rev-vdW-DF2 run on Pt substituted for one Si atom 5.4 Å below the Si-terminated C49-TiSi2(021) surface, a < c < b setting (remark: the real surface would probably be partly covered by its own adatoms) finished: perpendicular height of platinum measured from the outermost atoms of the clean surface = -5.44 Å, Pt off-centering distance = 0.11 Å, distance between Pt and the closest Si atom = 2.39 Å, distance between Pt and the closest Ti atom = 2.67 Å, partial charge on Pt from Bader analysis = -1.59 e, maximum atomic displacement d_max in the host = 0.15 Å
rev-vdW-DF2 run on Si/Ti-terminated (0001) face of Ti5Si3 with one platinum atom substituted at a top-layer silicon site finished: perpendicular height of platinum measured from the outermost atoms of the clean surface = 0.04 Å, Pt off-centering distance = 0.04 Å, distance between Pt and the closest Ti atom = 2.53 Å, partial charge on Pt from Bader analysis = -1.51 e, maximum atomic displacement d_max in the host = 0.24 Å